Simulation summary

1. CH3N(CH)NH2(a) → CH3NCH(a) + NH2(a) on the tungsten (110) surface: harmonic transition-state theory on r2SCAN+rVV10//rev-vdW-DF2 (remark: the same calculation in rev-vdW-DF2 missed its lab check on barriers) log10 of the forward rate coefficient in s⁻¹ at 200 °C 9.4, log10 of the forward rate coefficient in s⁻¹ at 300 °C 10.1, log10 of the forward rate coefficient in s⁻¹ at 400 °C 10.6, log10 of the reverse rate coefficient in s⁻¹ per surface site at 300 °C, for unit coverages of the reacting species -14.5
2. Si2Cl6 decomposition (Si2Cl6* → 2 SiCl3*) on Si-terminated (111) C54-TiSi2 predosed with 3.7 CH3CH(CH3)O per nm², supercell area of 1.36 nm²: harmonic transition-state theory on r2SCAN+rVV10//rev-vdW-DF2 (remark: the same calculation in rev-vdW-DF2 missed its lab check on clean surfaces' barriers; the surface itself rearranges; the barrier may be too high, as the path starts above the reactants' lowest state; the layer rearranges into a higher form than its reference, and a lower one may exist; only an estimate, as no saddle converged; may be too fast, as any rise to the separated fragments isn't counted) log10 of the forward rate coefficient in s⁻¹ at 200 °C -8.8, log10 of the forward rate coefficient in s⁻¹ at 300 °C -5.1, log10 of the forward rate coefficient in s⁻¹ at 400 °C -2.4
3. Si3H8* → SiH3SiHSiH3* + H* on Mo3Si(110), Si-terminated, 3.7 N(CH3)2 nm⁻² precoverage, supercell area of 1.35 nm²: harmonic transition-state theory on optB88-vdW//rev-vdW-DF2 (remark: the same calculation in rev-vdW-DF2 missed its lab check on clean surfaces' barriers; the layer rearranges into a higher form than its reference, and a lower one may exist; an adsorbate has partly split; the search may have missed a lower arrangement of the layer) log10 of the forward rate coefficient in s⁻¹ at 200 °C 11.9, log10 of the forward rate coefficient in s⁻¹ at 300 °C 12.2, log10 of the forward rate coefficient in s⁻¹ at 400 °C 12.3, log10 of the reverse rate coefficient in s⁻¹ per surface site at 300 °C, for unit coverages of the reacting species 8.5
4. CF2C(O)CHC(CF)O* → CC(O)CHC(CF2)O* + F* step on a θ-CuAl2(101) slab with mixed Al/Cu termination: harmonic transition-state theory on r2SCAN+rVV10//rev-vdW-DF2 (remark: the same calculation in rev-vdW-DF2 missed its lab check on barriers) log10 of the forward rate coefficient in s⁻¹ at 200 °C 8.9, log10 of the forward rate coefficient in s⁻¹ at 300 °C 9.5, log10 of the forward rate coefficient in s⁻¹ at 400 °C 9.9, log10 of the reverse rate coefficient in s⁻¹ per surface site at 300 °C, for unit coverages of the reacting species -11.8
5. dissociation of adsorbed CH3OH into CH3O* and H* on Al-terminated ZrAl3(110) (D0₂₃ structure): harmonic transition-state theory on optB88-vdW//rev-vdW-DF2 (remark: the same calculation in rev-vdW-DF2 missed its lab check on barriers) log10 of the forward rate coefficient in s⁻¹ at 200 °C 10.3, log10 of the forward rate coefficient in s⁻¹ at 300 °C 10.8, log10 of the forward rate coefficient in s⁻¹ at 400 °C 11.1, log10 of the reverse rate coefficient in s⁻¹ per surface site at 300 °C, for unit coverages of the reacting species -1.9, reactive sticking coefficient at 300 °C (log10) 0.0
6. the reaction TiCpCl2* → TiCpCl* + Cl* on Si/Ti-terminated Ti5Si3(0001): harmonic transition-state theory on r2SCAN+rVV10//rev-vdW-DF2 (remark: the same calculation in rev-vdW-DF2 missed its lab check on barriers; run without spin, with rev-vdW-DF2's change with spin added; the program warned about an electronic state; an adsorbate's ring lies on the surface, and has nearly left its metal) log10 of the forward rate coefficient in s⁻¹ at 200 °C 9.4, log10 of the forward rate coefficient in s⁻¹ at 300 °C 10.0, log10 of the forward rate coefficient in s⁻¹ at 400 °C 10.4
7. dissociation of adsorbed RuCl4 into adsorbed RuCl3 and Cl on the Al/Ru-terminated RuAl(110) surface: harmonic transition-state theory on RPBE//rev-vdW-DF2 (remark: it probably has a faster way to split) log10 of the forward rate coefficient in s⁻¹ at 200 °C 7.7, log10 of the forward rate coefficient in s⁻¹ at 300 °C 8.7, log10 of the forward rate coefficient in s⁻¹ at 400 °C 9.3, log10 of the reverse rate coefficient in s⁻¹ per surface site at 300 °C, for unit coverages of the reacting species 11.7, reactive sticking coefficient at 300 °C (log10) 0.0
8. conversion of adsorbed CH2C(O)CCHC and adsorbed oxygen into adsorbed CHC(O)CCHC and adsorbed OH on Ir(100): harmonic transition-state theory on optB88-vdW//rev-vdW-DF2 (remark: the same calculation in rev-vdW-DF2 missed its lab check on barriers; a lower path, on which other bonds change too, may exist) log₁₀(k1/s⁻¹), forward step, per site with θ = 1 for each adsorbed reactant, T = 200 °C 3.0, log₁₀(k1/s⁻¹), forward step, per site with θ = 1 for each adsorbed reactant, T = 300 °C 4.9, log₁₀(k1/s⁻¹), forward step, per site with θ = 1 for each adsorbed reactant, T = 400 °C 6.2, log10 of the reverse rate coefficient in s⁻¹ per surface site at 300 °C, for unit coverages of the reacting species 0.7